Computed values

Crystal; Symmetry; Method; Remark; Formation energy [eV per atom]
Al2As3BiIn2; R3m; r2SCAN; -; -0.33
AuIrSe2; R-3m; HSE06; -; -0.39
Ge3LaPt; I4mm; r2SCAN; -; -0.80
BaAlGaTe4; P-42m; LAK; doubtful: it includes the strain energy of another functional's geometry; -0.94
CaCu4Sn; F-43m; rSCAN; doubtful: it includes the strain energy of another functional's geometry; -0.20
Cu3IrMg4; P4/mmm; MS0; doubtful: it includes the strain energy of another functional's geometry; -0.15
CsScS2; P63/mmc; TM; -; -1.85
MoSi2Ta5; P-4m2; r2SCAN; -; -0.34
CHfInSc2; P4/mmm; r²SCAN+rVV10; doubtful: it includes the strain energy of another functional's geometry; -0.77
CN3RuTa3; Pm; optPBE-vdW; -; -0.71
AgMg2Sc; P4mm; LDA; -; -0.17
Ca2PSb2; Immm; MACE-MPA-0 (machine-learned potential); -; -0.71
STe2Zn3; P63mc; PBEsol; -; -0.47
AsBa4ClSe2; P2/m; PBEsol; -; -1.89
WPtAg; P4/nmm; TM; -; -0.11
CaRh4Sn4Sr; Cmmm; LDA; doubtful: it includes the strain energy of another functional's geometry; -0.60